Q: What does optPBE-vdW give for TiPdCu (I4mm)?
A: The V/N is 15 Å³/atom.

Q: What does HSE give for L12 TaIr3 (Pm-3m) (at 2 GPa)?
A: The N(E) within ~0.2 eV of EF is 0.213 states/eV per atom and the Fermi velocity averaged over the Fermi surface is 8.540 10⁵ m/s.